Simulation summary

Crystal & Space group & Functional & Remark & E_mix (ref. Co4Ni and Cu4Ni, both I4/m) [meV per atom] \\
\hline
CoCu3Ni & Cm & r²SCAN+rVV10 & doubtful: the cell and its end members may not have kept one structure & 84.88 \\